r2SCAN ΔSCF predicts that a Ga atom (neighbours O at 1.84, 1.87 and 1.89 Å; H at 1.52 Å; nearest metal Zn at 2.97 Å; 1.52 Å from the defect) at an O vacancy holding one H (charge -1; as H on metal; the missing O was bonded to 1 In, 1 Ga and 2 Zn; nearest metals Ga at 1.2 Å, Ga at 1.7 Å, Ga at 2.8 Å, Zn at 3.0 Å and In at 3.3 Å) in a-InGaZnO₄ model prepared by cooling at 3 K/ps (remark: not checked against measurements; a learned potential made the glass; it may ionize in a larger cell; metals trap two of the electrons, and in HSE06 such forms are almost never as stable as charge +1; without the cell's charged background, about 0.2 eV higher per unit of positive charge) has a XPS chemical shift ΔEb of the Ga 2p level relative to its mean in the defect-free film of 0.02 eV.